Calculated properties

Formula, Symmetry, Case, Method, Remark, Result
MgCdTe2, "P-4m2, No. 115", +1.2% uniaxial strain along [001], SevenNet-l3i5 (machine-learned potential), -, ΔE vs. the undeformed cell 0.314 meV/atom; axial stress under uniaxial loading (tensile positive) 0.240 GPa
Cd3SeTe2, "C222, No. 21", "-4.5% biaxial strain in the (100) plane, other dimensions held", bond-order (force field), doubtful: it relaxed to a cell whose proportions differ from the given one's by over 8%, ΔE vs. the undeformed cell 52.91 meV/atom; average in-plane stress (tensile positive) -7.426 GPa
In3GaN4, "Cm, No. 8", -2.4% biaxial strain in the (100) plane, SevenNet-l3i5+D3(BJ) (machine-learned potential), -, ΔE vs. the undeformed cell 14.75 meV/atom; average in-plane stress (tensile positive) -6.951 GPa
chromium niobate, "I-4m2, No. 119", -0.5% biaxial strain in the (110) plane, SevenNet-l3i5 (machine-learned potential), -, ΔE vs. the undeformed cell 0.336 meV/atom; average in-plane stress (tensile positive) -0.838 GPa
WRuIr2, "Pmm2, No. 25", "+2% uniaxial strain along [001], other dimensions held", CHGNet 0.3.0 (machine-learned potential), -, ΔE vs. the undeformed cell 7.110 meV/atom; axial stress under uniaxial loading (tensile positive) 7.468 GPa
WMoS2Te2, "P3m1, No. 156", +6.75% shear strain between [1-100] and [11-20], rev-vdW-DF2, -, ΔE vs. the undeformed cell 21.04 meV/atom; shear stress component 4.606 GPa
CdZnSe2, "R3m, No. 160", +2% biaxial strain in the (0001) plane, vdW-DF-cx, -, ΔE vs. the undeformed cell 5.942 meV/atom; average in-plane stress (tensile positive) 1.843 GPa
SrNbO3, "Pnma, No. 62", +3.6% shear strain between [010] and [100], CHGNet 0.3.0 (machine-learned potential), -, ΔE vs. the undeformed cell 1.998 meV/atom; shear stress component 1.296 GPa
sulfur, "Pm-3m, No. 221", +1.5% uniaxial strain along [111], PET-OMat-S (machine-learned potential), -, ΔE vs. the undeformed cell 0.637 meV/atom; axial stress under uniaxial loading (tensile positive) 0.814 GPa
kalsilite (KAlSiO4), "P6_3, No. 173", -2% biaxial strain in the (11-20) plane, DFT (PBEsol), -, ΔE vs. the undeformed cell 6.193 meV/atom; average in-plane stress (tensile positive) -3.297 GPa
MoW3S8, "Imm2, No. 44", -0.8% biaxial strain in the (001) plane, MACE-MPA-0+D3(BJ) (machine-learned potential), -, ΔE vs. the undeformed cell 1.247 meV/atom; average in-plane stress (tensile positive) -1.436 GPa
Ge9Si, I-4m2, +1.5% shear strain between [100] and [001], PET-OMAD-S (machine-learned potential), -, ΔE vs. the undeformed cell 0.856 meV/atom; shear stress component 0.792 GPa
Mg2CdZn2Te5, "Imm2, No. 44", "+1.5% biaxial strain in the (010) plane, other dimensions held", DFT (PBEsol), -, ΔE vs. the undeformed cell 4.155 meV/atom; average in-plane stress (tensile positive) 1.378 GPa
Co5PdNi, Cm, "+2% biaxial strain in the (001) plane, other dimensions held", EAM (force field), -, ΔE vs. the undeformed cell 10.54 meV/atom; average in-plane stress (tensile positive) 6.858 GPa
Mo3Se5S, -, "sheet, +1.5% biaxial strain in its plane", Stillinger-Weber (force field), -, ΔE vs. the undeformed cell 5.593 meV/atom; avg. in-plane σ_2D (tension > 0) 1.857 N/m
ThSbTe, "P4/nmm, No. 129", +0.5% biaxial strain in the (001) plane, MACE-MPA-0 (machine-learned potential), -, ΔE vs. the undeformed cell 0.676 meV/atom; average in-plane stress (tensile positive) 0.716 GPa
CuPt-ordered InGaAs2, R3m, +2.4% biaxial strain in the (0001) plane, DFT (PBEsol), -, ΔE vs. the undeformed cell 10.73 meV/atom; average in-plane stress (tensile positive) 2.784 GPa
hexagonal potassium antimonide, -, -1% biaxial strain in the (0001) plane, DFT (PBEsol), -, ΔE vs. the undeformed cell 0.995 meV/atom; average in-plane stress (tensile positive) -0.370 GPa
VNbO4, Cmmm, "+1.5% biaxial strain in the (001) plane, other dimensions held", PET-OMat-S (machine-learned potential), -, ΔE vs. the undeformed cell 6.133 meV/atom; average in-plane stress (tensile positive) 5.401 GPa
Rb4NCl, C2/m, -2.4% biaxial strain in the (001) plane, PET-OMat-S (machine-learned potential), doubtful: it relaxed to a cell whose proportions differ from the given one's by over 8%, ΔE vs. the undeformed cell 1.060 meV/atom; average in-plane stress (tensile positive) -0.130 GPa
SrCaTi2O6, "I-42m, No. 121", +3% shear strain between [100] and [001], r²SCAN+D3(BJ), -, ΔE vs. the undeformed cell 2.329 meV/atom; shear stress component 3.152 GPa
Zn5S4Te, I-4m2, "-4.5% biaxial strain in the (001) plane, other dimensions held", Stillinger-Weber (force field), -, ΔE vs. the undeformed cell 69.20 meV/atom; average in-plane stress (tensile positive) -12.99 GPa
Mn3SnN, "R-3m, No. 166", +1% biaxial strain in the (0001) plane, PET-OMat-S (machine-learned potential), doubtful, ΔE vs. the undeformed cell 0.868 meV/atom; average in-plane stress (tensile positive) 0.989 GPa
Zn5SeTe4, "Imm2, No. 44", "+2.25% biaxial strain in the (001) plane, other dimensions held", PET-OMat-S+D3(BJ) (machine-learned potential), -, ΔE vs. the undeformed cell 8.894 meV/atom; average in-plane stress (tensile positive) 2.216 GPa